tetragonal PbZr₂O₂ in I4/mmm, no. 139
functional: DFT (r2SCAN)
bare plasma frequency ωpl: 4.06 eV
rms Fermi velocity ⟨v_F²⟩^(1/2): 4.63 ×10⁵ m/s
ρ0 × λ: 15.3 ×10⁻¹⁶ Ω m²
minimum plasma frequency: 1.48 eV
maximum plasma frequency: 4.86 eV
electrical resistivity times electron mean free path (ρ·λ) for transport along the best axis: 10.8 ×10⁻¹⁶ Ω m²

monoclinic SrPd₂Bi₂ in P2₁/m, no. 11
functional: r2SCAN+rVV10
bare plasma frequency ωpl: 3.95 eV
rms Fermi velocity ⟨v_F²⟩^(1/2): 5.93 ×10⁵ m/s
ρ0 × λ: 19.9 ×10⁻¹⁶ Ω m²
minimum plasma frequency: 2.85 eV
maximum plasma frequency: 4.40 eV
electrical resistivity times electron mean free path (ρ·λ) for transport along the best axis: 16.0 ×10⁻¹⁶ Ω m²

La2AuGa in Amm2
functional: DFT (r2SCAN)
bare plasma frequency ωpl: 2.90 eV
rms Fermi velocity ⟨v_F²⟩^(1/2): 3.39 ×10⁵ m/s
ρ0 × λ: 21.7 ×10⁻¹⁶ Ω m²
minimum plasma frequency: 2.24 eV
maximum plasma frequency: 3.70 eV
electrical resistivity times electron mean free path (ρ·λ) for transport along the best axis: 14.2 ×10⁻¹⁶ Ω m²

orthorhombic MgGa in Pmma, no. 51
functional: DFT (r2SCAN)
bare plasma frequency ωpl: 9.02 eV
rms Fermi velocity ⟨v_F²⟩^(1/2): 13.6 ×10⁵ m/s
ρ0 × λ: 8.67 ×10⁻¹⁶ Ω m²
minimum plasma frequency: 8.57 eV
maximum plasma frequency: 9.31 eV
electrical resistivity times electron mean free path (ρ·λ) for transport along the best axis: 8.15 ×10⁻¹⁶ Ω m²

SrGaSi in P63/mmc
functional: DFT (r2SCAN)
bare plasma frequency ωpl: 3.96 eV
rms Fermi velocity ⟨v_F²⟩^(1/2): 6.52 ×10⁵ m/s
ρ0 × λ: 20.9 ×10⁻¹⁶ Ω m²
minimum plasma frequency: 3.00 eV
maximum plasma frequency: 4.36 eV
electrical resistivity times electron mean free path (ρ·λ) for transport along the best axis: 17.2 ×10⁻¹⁶ Ω m²

cubic Ba₂MgSbO₆ in Fm3̄m, no. 225
functional: DFT (r2SCAN)
bare plasma frequency ωpl: 1.63 eV
rms Fermi velocity ⟨v_F²⟩^(1/2): 1.54 ×10⁵ m/s
ρ0 × λ: 31.8 ×10⁻¹⁶ Ω m²
degree of spin polarization of the current: -100 %

hexagonal Zr₅Si₃Sb in P6₃/mcm, no. 193
functional: DFT (r2SCAN)
bare plasma frequency ωpl: 2.68 eV
rms Fermi velocity ⟨v_F²⟩^(1/2): 3.93 ×10⁵ m/s
ρ0 × λ: 29.1 ×10⁻¹⁶ Ω m²
minimum plasma frequency: 2.08 eV
maximum plasma frequency: 3.59 eV
electrical resistivity times electron mean free path (ρ·λ) for transport along the best axis: 17.5 ×10⁻¹⁶ Ω m²

BaMgIn in Pnma
functional: DFT (r2SCAN)
bare plasma frequency ωpl: 2.60 eV
rms Fermi velocity ⟨v_F²⟩^(1/2): 2.96 ×10⁵ m/s
ρ0 × λ: 23.7 ×10⁻¹⁶ Ω m²
minimum plasma frequency: 2.40 eV
maximum plasma frequency: 2.92 eV
electrical resistivity times electron mean free path (ρ·λ) for transport along the best axis: 18.6 ×10⁻¹⁶ Ω m²

Ca3PtSn3 in C2/m
functional: DFT (r2SCAN)
bare plasma frequency ωpl: 2.94 eV
rms Fermi velocity ⟨v_F²⟩^(1/2): 5.54 ×10⁵ m/s
ρ0 × λ: 33.5 ×10⁻¹⁶ Ω m²
minimum plasma frequency: 1.93 eV
maximum plasma frequency: 4.09 eV
electrical resistivity times electron mean free path (ρ·λ) for transport along the best axis: 18.2 ×10⁻¹⁶ Ω m²

Ho2Ni2Sn in P4/mbm
functional: DFT (r2SCAN)
bare plasma frequency ωpl: 4.14 eV
rms Fermi velocity ⟨v_F²⟩^(1/2): 4.85 ×10⁵ m/s
ρ0 × λ: 15.0 ×10⁻¹⁶ Ω m²
minimum plasma frequency: 3.39 eV
maximum plasma frequency: 5.35 eV
electrical resistivity times electron mean free path (ρ·λ) for transport along the best axis: 10.1 ×10⁻¹⁶ Ω m²

monoclinic La₃PtSn₃ in C2/m, no. 12
functional: DFT (r2SCAN)
bare plasma frequency ωpl: 1.68 eV
rms Fermi velocity ⟨v_F²⟩^(1/2): 2.47 ×10⁵ m/s
ρ0 × λ: 52.0 ×10⁻¹⁶ Ω m²
minimum plasma frequency: 1.37 eV
maximum plasma frequency: 1.83 eV
electrical resistivity times electron mean free path (ρ·λ) for transport along the best axis: 41.4 ×10⁻¹⁶ Ω m²

Rb4NaMn3Br12 in Im-3m
functional: r2SCAN+U+rVV10
bare plasma frequency ωpl: 1.11 eV
rms Fermi velocity ⟨v_F²⟩^(1/2): 2.40 ×10⁵ m/s
ρ0 × λ: 101 ×10⁻¹⁶ Ω m²
degree of spin polarization of the current: 100 %